crystal; system; theory; remark; half the slab's total excess 2D stress along the 7.14 Å lattice vector (tensile positive) [N/m]; surface excess stress per side of the slab, at right angles to the 7.14 Å cell axis (negative if compressive) [N/m]; absolute excess shear stress per surface along the 7.14 Å lattice vector [N/m]
substrate-free Hf₀.₅Zr₀.₅O₂ film with a thickness of 3 cation layers, cut parallel to the (111) plane of the polar Pca21 crystal; polar axis along c, alternating Hf and Zr planes, clean surfaces; r²SCAN+rVV10; "not checked against measurements; includes the effect of the field from its faces' net charge"; 3.23; 2.64; 0.45